## SiO₂ with the STF topology at 309 K and 1 bar, 10% SF6 in N2
PBE-D4 results
selectivity factor: 1370